First-principles data

Formula, System, Theory, Remark, Smallest bonded Ti–N distance [Å], Maximum bond distance r_max(Ti–N) [Å], Titanium–chlorine bond distance to the adsorbate [Å]
TiN(100) (clean surface), "surface Ti atom (bonded to 5 N, and to Cl of the adsorbate; 0.1 Å above the adsorbate-free surface's top heavy atom; one of 2 alike) beside reacted SOCl2 (split into OS (on Ti) and 2 × Cl (on Ti)), adsorbed at a surface density of 0.86 × 10¹⁴ per cm²", r2SCAN+rVV10, other products may be lower, 2.12, 2.21, 2.31